DFT results

Ca2Pt4CuAs3 [P-4m2] / r2SCAN / magnitude of CQ(Cu) 6.81 MHz / highest pure quadrupole resonance frequency of copper 3.40 MHz
monoclinic Eu₂YbCoC₄ [C2/m] / r2SCAN / magnitude of CQ(Co) 127 MHz / highest pure quadrupole resonance frequency of cobalt 26.3 MHz
BiVO3F [P21/c] / r2SCAN+U / magnitude of CQ(V) 9.50 MHz / highest pure quadrupole resonance frequency of vanadium 2.01 MHz / fluorine electric field gradient (Vzz) 4.68 ×10²¹ V/m² / asymmetry parameter of the electric field gradient at F 0.93
orthorhombic TaNbO₅ [Pnma] / r2SCAN / magnitude of CQ(Nb) 11.6 MHz / highest pure quadrupole resonance frequency of niobium 1.90 MHz
orthorhombic Cs₂Li₃AlO₄ [Ibam] / r2SCAN / magnitude of CQ(Al) 8.94 MHz / highest pure quadrupole resonance frequency of aluminum 2.68 MHz / oxygen electric field gradient (Vzz) 1.80 ×10²¹ V/m² / asymmetry parameter of the electric field gradient at O 0.78 / magnitude of CQ(O) 1.12 MHz / highest pure quadrupole resonance frequency of oxygen 0.306 MHz
Ruddlesden–Popper Li₂SrNb₂O₇ [Cmcm] / r2SCAN / magnitude of CQ(Sr) 21.5 MHz / highest pure quadrupole resonance frequency of strontium 3.49 MHz / niobium electric field gradient (Vzz) -5.85 ×10²¹ V/m² / asymmetry parameter of the electric field gradient at Nb 0.13 / magnitude of CQ(Nb) 45.3 MHz / highest pure quadrupole resonance frequency of niobium 7.53 MHz
Sr2CuO2IBr [I4mm] / r2SCAN+U+rVV10 / magnitude of CQ(O) 6.71 MHz / highest pure quadrupole resonance frequency of oxygen 1.98 MHz / iodine electric field gradient (Vzz) 9.15 ×10²¹ V/m² / asymmetry parameter of the electric field gradient at I 0.00 / magnitude of CQ(I) 152 MHz / highest pure quadrupole resonance frequency of iodine 45.7 MHz
hexagonal Ba₃GaN₃ [P6₃/m] / r2SCAN / magnitude of CQ(Ga) 78.2 MHz / highest pure quadrupole resonance frequency of gallium 39.1 MHz / nitrogen electric field gradient (Vzz) 3.80 ×10²¹ V/m² / asymmetry parameter of the electric field gradient at N 0.87 / magnitude of CQ(N) 1.88 MHz / highest pure quadrupole resonance frequency of nitrogen 1.82 MHz
monoclinic Y₆C₂Se₂S [C2/m] / r2SCAN / magnitude of CQ(S) 1.15 MHz / highest pure quadrupole resonance frequency of sulfur 0.662 MHz
tetragonal Hf₄ON [I4₁md] / r2SCAN / magnitude of CQ(N) 0.422 MHz / highest pure quadrupole resonance frequency of nitrogen 0.322 MHz
tetragonal ZrTa₂N [P4/nmm] / r2SCAN / magnitude of CQ(N) 1.09 MHz / highest pure quadrupole resonance frequency of nitrogen 0.815 MHz
hexagonal Sc₂ZrAl₆ [P6/mmm] / r2SCAN / magnitude of CQ(Zr) 39.2 MHz / highest pure quadrupole resonance frequency of zirconium 11.8 MHz / aluminum electric field gradient (Vzz) 1.90 ×10²¹ V/m² / asymmetry parameter of the electric field gradient at Al 0.01 / magnitude of CQ(Al) 6.72 MHz / highest pure quadrupole resonance frequency of aluminum 2.02 MHz
monoclinic MgB₂S₄O₁₆ [C2/c] / r2SCAN / magnitude of CQ(B) 0.363 MHz / highest pure quadrupole resonance frequency of boron 0.187 MHz
hexagonal Sc₃Zn₂In₃ [P6̄2m] / r2SCAN / magnitude of CQ(Zn) 5.08 MHz / highest pure quadrupole resonance frequency of zinc 1.52 MHz / indium electric field gradient (Vzz) -7.60 ×10²¹ V/m² / asymmetry parameter of the electric field gradient at In 0.19 / magnitude of CQ(In) 142 MHz / highest pure quadrupole resonance frequency of indium 23.6 MHz
hexagonal HfTaCAs [P6₃mc] / r2SCAN / magnitude of CQ(As) 17.1 MHz / highest pure quadrupole resonance frequency of arsenic 8.54 MHz
monoclinic SrHfBr₆ [C2/m] / r2SCAN+rVV10 / magnitude of CQ(Hf) 134 MHz / highest pure quadrupole resonance frequency of hafnium 27.7 MHz